First-principles data

[HSE06 hybrid DFT] m-HfO2, Al_{Hf}-Al_{Hf} complex, minimum-energy configuration at every charge state (remark: not checked against measurements): relaxation volume in charge state 0 = -8.3 Å³, biaxial strain coefficient of the formation energy, (001) plane, tensile strain positive, charge state q = 0 = 370 meV/%, formation energy change per unit tensile strain under [100] uniaxial stress, defect charge 0 = 79 meV/%
[r2SCAN on PBEsol geometries] CoSi2 in Fm-3m, No. 225, Pd randomly substituted for Co, 36% of Co sites, equivalent to 12.1 per 100 total lattice sites: DOS at EF = 0.25 states/(eV atom)
[r2SCAN+rVV10 on rescaled PBEsol geometries] Cu in Fm-3m, No. 225, Au impurity on the (111) surface, unreconstructed vicinal (332) surface, close-packed B-type steps (triangular microfacet), terrace width 11.7 Å, one Au per 7.6 Å of step length, relative to Au substituting for a surface Cu atom at the terrace center (remark: not checked against measurements): substitutional site energy at a step-edge Cu position = -0.06 eV, E_site (solute replacing top-layer Cu at the step foot) = 0.28 eV, site energy of the solute adsorbed at the step, with a bulk reservoir for the extra copper atom = 0.27 eV, site energy of the solute adsorbed on the terrace, with a bulk reservoir for the extra copper atom = 0.87 eV
[harmonic transition-state theory on optB88-vdW//rev-vdW-DF2] Langmuir–Hinshelwood step ZrCpCl3* + AlI3* → ZrCpCl2* + AlClI3* on D0_23-type ZrAl3(110) with Al termination (remark: the same calculation in rev-vdW-DF2 missed its lab check on barriers; the saddle has no imaginary mode on a rigid slab; the saddle is mainly another motion than the bond's breaking; further bonds break past the saddle): log10 of the forward rate constant in site⁻¹ s⁻¹ at 200 °C and unit coverages = 7.8, log10 of the forward rate constant in site⁻¹ s⁻¹ at 300 °C and unit coverages = 8.5, log10 of the forward rate constant in site⁻¹ s⁻¹ at 400 °C and unit coverages = 9.0, base-10 logarithm of the per-site reverse rate constant in s⁻¹ at 300 °C and unit coverages = 12.6
[RPBE on r2SCAN geometries] IrSi in Pnma, No. 62, Rh dissolved, element-rich limits at μi = μi(pure element) or where a vacancy formation energy reaches zero, other compounds neglected (remark: the same calculation in r2SCAN missed its lab check; this route is in doubt): equilibrium activation energy Q for diffusion via Ir vacancies in the Ir-rich limit, measured from its lowest-energy site = 4.20 eV, equilibrium Ea for Si-vacancy-assisted diffusion from the ground-state site, Ir-rich = 4.06 eV, equilibrium Ea for Ir-vacancy-assisted diffusion from the ground-state site, Si-rich = 2.87 eV, equilibrium activation energy Q for diffusion via Si vacancies in the Si-rich limit, measured from its lowest-energy site = 8.04 eV
[RPBE//rev-vdW-DF2] the reaction SiCl* → Cl* + Si* on Ni-terminated δ-Ni2Si(100) (axes b < a < c) precovered with 3.8 SiCl per nm², 1.05 nm² cell (remark: the clean surface's value is doubtful): TS energy shift, covered minus clean surface, gas-referenced = 0.44 eV
[LAK with a full core hole on r2SCAN geometries] a-Ga-Zn-O (cation ratio Ga:Zn = 5:1), O atom (neighbours Ga at 1.83 Å (which has 4 O), Ga at 1.92 Å (5 O), Ga at 2.05 Å (5 O)), defect-free quenched configuration #6, spectral broadening 1 eV, measured ZnO peak used as the energy calibration standard (remark: such values missed their lab check; a learned potential made the glass): leading-edge position of the O K-edge XAS at σ_abs = 0.25 Mb = 532.72 eV, center of gravity of the O K-edge absorption from 528 to 548 eV = 538.85 eV, 1st peak energy in O K-XANES (of 3 peaks) = 534.4 eV, photon energy of O K-edge absorption peak 2 of 3 = 540.3 eV, energy position of peak 3 of 3 in the O K-edge absorption spectrum = 545.5 eV
[r2SCAN meta-GGA] a-In-Ga-O (cation ratio In:Ga = 1:5), O atom (bonded to 2 In and 2 Ga; 3.05 Å from the defect) at an O vacancy holding one H (charge +1; as H on metal; the missing O was bonded to 1 In and 2 Ga; nearest metals Ga at 1.7 Å, In at 2.1 Å, Ga at 2.3 Å, Ga at 3.2 Å and Ga at 3.4 Å) (remark: not checked against measurements; a learned potential made the glass; without the cell's charged background, about 0.2 eV higher per unit of positive charge; with the core hole its sign may differ): initial-state O 1s core-level shift (CLS) from the mean O binding energy in the defect-free film = -0.13 eV, initial-state ΔBE(O 1s) vs. the same atom without the defect = 0.15 eV
[HISS] Cl_O in amorphous Ga-Zn oxide (Ga:Zn = 1:2), site mean (remark: a learned potential made the glass; not checked against measurements): reaction energy for filling the oxygen vacancy with ½Cl2 (charge state 0 → +1, Fermi level at the CBM, negative if favorable) = -1.59 eV, reaction energy for filling the oxygen vacancy with ½Cl2 (charge state +2 → +1, Fermi level at the CBM, negative if favorable) = -3.15 eV
[PBEsol with a finer k-mesh on r2SCAN+rVV10 geometries] a shorted capacitor of wurtzite Zn0.67Mg0.33O (0001) between Al-ended CoAl(001) electrodes, 8 cation planes thick, ordered alloy with zigzag chains of the rarer cation, CsCl-type CoAl strained to fit the film, single domain (remark: the same calculation in r2SCAN+rVV10 missed its lab check; an interface reacted; sensitive to the k-mesh; carriers spilled into the film in r2SCAN+rVV10, so barriers and fields reflect a pinned band edge, not the interface; includes any change in the interface's bonding): change in electron barrier height on polarisation reversal (pointing away from the electrode minus towards it) = 0.16 eV
[HISS] zinc-blende GaAs, V_{As}-N_{As} complex, net magnetization 0 μB (q = +1), 1 μB (q = 0) (remark: one charge is never the lowest (negative U); from an extrapolated curve; such barriers missed their lab check, and real ones can be far lower): ΔEb for electron capture, q = +1 (classical, from potential energy curves along the configuration coordinate) = 0.01 eV
[transition-state theory on RPBE//r2SCAN+rVV10] clean (111) surface of Au, reaction CoCp(CO)2 → Co(C5H5)(CO)* + CO* (dissociative adsorption), surface supercell of 1.16 nm² (remark: r2SCAN+rVV10 missed its lab check on barriers): log10(rate/s⁻¹) per free site from the gas at 1 Torr, 100 °C = -21.1, log10(rate/s⁻¹) per free site from the gas at 1 Torr, 200 °C = -16.5, log10(rate/s⁻¹) per free site from the gas at 1 Torr, 300 °C = -13.5, log10(rate/s⁻¹) per free site from the gas at 1 Torr, 400 °C = -11.3
[HSE06 hybrid DFT] P replacing Si near the interface of SiO2 on Si(001), 2.7 angstroms inside the silicon from interface 1 (remark: one site in one model; one charge is only metastable; includes a wider rearrangement of the stack; this method missed its lab check): defect level (0/-1) above EV of silicon = 1.23 eV
[rev-vdW-DF2//r2SCAN+rVV10] hydroxylated monoclinic ZrO2(001), with 7.5 bridging OH per nm², reaction O-H* + SiH3(NiPr2) → O-SiH3* + HNiPr2 (first ligand exchange), 1.07 nm² cell (remark: r2SCAN+rVV10 missed its lab check on barriers; other bonds change too; the saddle may be that of another motion): E_act, referenced to an intermediate = 0.31 eV, saddle-point energy relative to the reactant asymptote = -0.54 eV, reverse barrier from the adsorbed products = 0.81 eV, overall activation energy (maximum energy increase from any state to any later state, including desorption) = 0.66 eV
[RPBE on r2SCAN geometries] Ti3SiC2 in P6_3/mmc, No. 194, Sc_{Si} defect (remark: not checked against measurements): solution energy of Sc relative to bulk Sc and bulk Si = 1.49 eV
[PBEsol ΔSCF on r2SCAN geometries] zinc-blende ZnSe in F-43m, Al on Zn's site next to interstitial H, charge 0, atom: Al with 1 H at 1.62 Å and 4 Se at 2.44 to 2.79 Å, part of the defect (remark: such values missed their lab check, which had only other elements): Al 2p core-level binding energy shift relative to substitutional Al on the Zn site in charge state +1 = -1.03 eV
[PBE0-D3(BJ)//ωB97X-D3(BJ)] post-reactive complex for RhCl3 + SiH2Cl2 → Rh(SiHCl2)Cl2 + HCl (silylation, gas phase), 2S+1 = 1 (remark: not checked against measurements; a ground state's spin is unsure): H_rel (298 K, separated reactants as zero) = -167.4 kJ/mol
[rev-vdW-DF2] reaction SiH3N(CH3)2* → N(CH3)2* + SiH3* on Si-terminated C54-TiSi2(111) precovered with 3.9 (Cp) per nm², A = 1.82 nm² (remark: this method missed its lab check on clean surfaces' barriers; the layer has a lower arrangement that the search missed; the surface itself rearranges; the layer rearranges into a higher form than its reference, and a lower one may exist; getting through the layer probably has a higher barrier; it binds differently on the clean surface; the clean surface's cell may differ in width; the clean surface's value is doubtful): TS energy shift, covered minus clean surface, gas-referenced = 1.37 eV
[RPBE//rev-vdW-DF2] N2(ads) → 2 N(ads) on Mo(321) covered with 12.6 NH nm⁻², A = 1.11 nm² (remark: the barrier may be too high, as the path starts above the reactants' lowest state; the layer rearranges into a higher form than its reference, and a lower one may exist): forward activation barrier from the adsorbed reactant = 0.99 eV, reverse reaction barrier with respect to separately adsorbed products = 2.74 eV, TS energy shift, covered minus clean surface, gas-referenced = 1.48 eV
[r2SCAN+rVV10] a 5-atom Pd cluster on monolayer MoSe2, lowest flat-lying form: min. d(Pd–Pd), intracluster = 2.74 Å, shortest distance to a surface Se atom = 2.38 Å, net Bader charge of the cluster = 0.09 e, cluster net spin magnetic moment from Hirshfeld analysis = 0.0 μB, adhesion energy of the cluster to the support, without cluster relaxation energy (positive = attractive) = 6.16 eV
[r2SCAN+rVV10] a single Ge adatom on 4H-SiC(0001), with one H on each top Si atom (remark: this method missed its lab check on barriers; the adatom is metastable, as it's lower once it enters or rearranges the surface; it may sink or react before it hops; it has partly or wholly broken a bond of the surface; assumes that the spin changes freely along the path): surface migration energy by the hopping mechanism, easiest direction = 0.939 eV
[DD-RSH-CAM] MgZnO2 in Pmc21, Sn on Zn's site, an ordered alloy: shortest Sn–O bond length, q = +2 = 1.94 Å, Sn dopant offset from the lattice site at q = +2 = 0.06 Å, shortest Sn–O bond length, q = +1 = 2.03 Å, Sn dopant offset from the lattice site at q = +1 = 0.01 Å, shortest Sn–O bond length, q = 0 = 2.07 Å, Sn dopant offset from the lattice site at q = 0 = 0.08 Å
[rev-vdW-DF2] isolated Ge adatom on the bare GaN(10-10) surface (remark: not checked against measurements; the adatom is metastable, as it's lower once it enters or rearranges the surface): adatom binding energy relative to the free atom (negative = bound) = -3.102 eV
[PBEsol ΔSCF on HSE06 geometries] a-Al2O3/bixbyite In2O3(001), added F atom (bonded to 1 Al at 1.73 Å; 1.4 Å into the amorphous Al2O3 from the interface) at an O vacancy with added F (charge +1; 1.4 Å into the amorphous Al2O3 from the interface) in a stack (remark: atoms' shifts narrowly missed their lab check; one small model of the interface): core-level F 1s binding energy (from the valence band maximum of bixbyite In2O3, calibrated to one measured line) = 683.54 eV
[B2GP-PLYP-D3(BJ)//ωB97X-D3(BJ)] gas-phase dissociative electron attachment e⁻ + Te(NH2)(NEt2) → Te(NH2) + NEt2⁻ (remark: not checked against measurements): thermochemical threshold Eth(0 K) = 1.17 eV
[RPBE on r2SCAN geometries] TaN in P-62m, No. 189, vacancy-mediated yttrium diffusion, Ta-site substitutional–vacancy pair, vacancy also on the Ta site (remark: the same calculation in r2SCAN missed its lab check; may not be converged with the cell's size): extrinsic diffusion activation energy (fixed vacancy concentration) = 3.72 eV
[HSE06 hybrid DFT] zinc-blende SiGe in F-43m, P on Si's site next to a vacancy of Si, an ordered alloy, net spin 0 μB at charge +1 and 1 μB at charge 0 (remark: the same atoms are lower as another defect; the spin is unsure; from an extrapolated curve; such barriers missed their lab check, and real ones can be far lower): ΔEb for electron capture, q = +1 (classical, from potential energy curves along the configuration coordinate) = 1.54 eV, ΔEb for hole capture, q = 0 (classical, from potential energy curves along the configuration coordinate) = 0.01 eV
[LAK on r2SCAN geometries] a-Ga-Zn-O (cation ratio Ga:Zn = 1:5), O atom (neighbours Ga at 1.85 Å (which has 4 O), Zn at 1.97 Å (4 O), Zn at 2.01 Å (4 O), Zn at 2.03 Å (3 O); 3.35 Å from the defect) at an O vacancy (charge 0; the missing O was bonded to 4 Zn; nearest metals Zn at 1.5 Å, Zn at 1.7 Å, Zn at 2.4 Å, Zn at 2.9 Å and Zn at 3.0 Å) (remark: such values missed their lab check; a learned potential made the glass; includes a lasting rearrangement of the glass): ¹⁷O quadrupole coupling constant (C_Q) = -1.61 MHz, quadrupolar asymmetry parameter ηQ = 0.76
[r2SCAN-D4/SMD//B3LYP-D4 with no outer waters] aqueous conversion of [In(C3H2O4)3]³⁻ (octahedral, singlet, ligand bound by 6 carboxyl O) to [In(C3H2O4)3(H2O)]³⁻ (octahedral, singlet, ligand bound by 5 carboxyl O), balanced by liquid water; ligand, in any protonation state: malonate (remark: not checked against measurements): change in standard Gibbs free energy at 25 °C = 25.1 kJ/mol
[r2SCAN meta-GGA] AlAs in F-43m, No. 216, uniaxial strain ⊥ (111), zero transverse strain: in-plane normal stress in the [1-10] direction at the highest stress (tensile positive, compressive negative) = 2.61 GPa, in-plane normal stress component orthogonal to [1-10] at the stress maximum (positive if tensile) = 2.61 GPa, minimum Al–As distance at maximum stress among atoms that are neighbors in the unstrained crystal = 2.5 Å, length of the longest original Al–As bond at the stress maximum = 2.87 Å
[LAK ΔSCF on r2SCAN geometries] a-Ga-Zn-O (cation ratio Ga:Zn = 2:1), Zn atom (neighbours O at 1.89, 1.96, 1.96 and 1.99 Å; nearest metal Ga at 2.83 Å), quenched structure 6, no defects (remark: not checked against measurements; a learned potential made the glass): Zn 2p core-level binding energy shift relative to the Zn average in the defect-free film = -0.14 eV
[r2SCAN meta-GGA] ZB InP, V_{In}-Hf_{In} complex, lowest-energy structure on the migration pathway (remark: this method missed its lab check): lowest eigenvalue of the elastic dipole tensor in charge state -2, with the Fermi level at the VBM (positive for lattice expansion) = -8.7 eV, intermediate principal value of the elastic dipole tensor (positive = expansive) for charge state -2, Fermi level at the VBM = -8.1 eV, P_max(q = -2, EF = E_VBM), largest eigenvalue of the elastic dipole tensor (positive = expansion) = -7.7 eV